1. orthorhombic TaNbN₂ (space group Pmm2): PBEsol formation energy -1.37 eV per atom
2. tetragonal EuCo₄Sn₆ (space group I4̄2m): PBE+U formation energy -0.22 eV per atom
3. rhombohedral Mn₂Co₄GeSb (space group R3̄m): PBE (remark: doubtful: it includes the strain energy of another functional's geometry) formation energy -0.06 eV per atom
4. trigonal Ga₃Al₃As₅P (space group P3m1): PBE formation energy -0.42 eV per atom
5. tetragonal HgSnSeTe (space group P4/mmm): PET-OMat-S (machine-learned potential) formation energy -0.20 eV per atom
6. hexagonal GaVS₂Se₂ (space group P6̄m2): PBE+D3(BJ) formation energy -0.43 eV per atom
7. Ba2SrTi3O9 (space group Pmm2): r²SCAN (remark: doubtful: it includes the strain energy of another functional's geometry) formation energy -3.43 eV per atom
8. monoclinic In₂GaAl₃N₆ (space group Cm): PBEsol formation energy -0.83 eV per atom